[r2SCAN meta-GGA] Zr at the Σ19 (116)[1-10] symmetric tilt grain boundary in bcc Mo, one solute atom per 0.61 nm² (remark: not checked against measurements): free-surface segregation energy, ΔE_seg^FS, relative to substitutional solute in bulk Mo, for the lowest-energy site on either fracture surface (negative = segregation favored) = -1.27 eV
[r2SCAN meta-GGA] Ga at the coincidence interface of Mo(110) with Ti-terminated TiN(111), one solute atom per 0.98 nm², matched at 14:13 surface cells, rotated by 0.8°, TiN strained by 0.2% and -2.7% (remark: not checked against measurements; an idealized interface, with no sites tried inside the TiN): free-surface segregation energy in molybdenum, solute on the Mo fracture surface, referenced to a bulk substitutional site (negative if bound) = -1.23 eV